When a (001)-oriented surface of intermetallic La4Pt2Bi in Cmcm (terminated by half a plane of LaBi, with La beneath) is calculated with r2SCAN, the work function is 3.1 eV.

We ran r2SCAN+rVV10 on a (001)-oriented surface of chalcopyrite cadmium germanium diarsenide (terminated by half a plane of As, with CdGe beneath) and found that its tensile surface stress averaged over directions is 1.1 N/m.

We ran r2SCAN on a (0001)-oriented surface of intermetallic SrAu5 in P6/mmm (SrAu2-terminated, with 3 Au beneath and, on the other side, terminated by 3 Au, with SrAu2 beneath) and found that its mean surface energy is 0.90 J/m² and its mean tensile surface stress averaged over directions is 1.6 N/m.

We ran r2SCAN with HSE06 band edges on Vac_O in rutile hafnium dioxide (remark: further charges may be stable) and found that its transition level above valence band (+2/+1) is 3.21 eV, its transition level below conduction band (+2/+1) is 2.42 eV, its transition level above valence band (+1/0) is 3.99 eV and its transition level below conduction band (+1/0) is 1.64 eV.

When Vac_Zn in silver zinc fluoride (Ag2Zn3F8) in C2/m (on the 2a site, fractional coordinates 0, 0, 0) is calculated with r2SCAN with HSE06 band edges (remark: further charges may be stable), the unpaired electrons (charge -1) is 1 and the unpaired electrons (charge -2) is 0.00.

When F_O in scheelite-type yttrium vanadate (at the chemical potential limit most favorable to the defect) is calculated with r2SCAN with HSE06 band edges, the formation energy with Fermi level at valence band top (charge +1) is -2.30 eV and the formation energy with Fermi level at valence band top (charge 0) is 0.58 eV.

We ran r2SCAN with HSE06 band edges on Vac_O in Zr2ON2 in P1 (on the 1a site, fractional coordinates 0.52, 0.06, 0.84) (remark: further charges may be stable) and found that its unpaired electrons (charge +2) is 0.00, its unpaired electrons (charge +1) is 1 and its unpaired electrons (charge 0) is 0.00.

We ran r2SCAN with HSE06 band edges on O vacancy in Sc3GaO6 in R-3 (site 18f at 0.03 0.21 0.4) (remark: further charges may be stable) and found that its zero phonon line (hole capture at charge +1) is 3.39 eV, its relaxation energy (hole capture at charge +1) is 1.11 eV, its mean phonon energy (hole capture at charge +1) is 54 meV, its lower bound on the Huang Rhys factor (hole capture at charge +1) is 20.7, its classical barrier to nonradiative capture (hole capture at charge +1) is 1.17 eV and its emission peak if radiative (hole capture at charge +1) is 2.28 eV.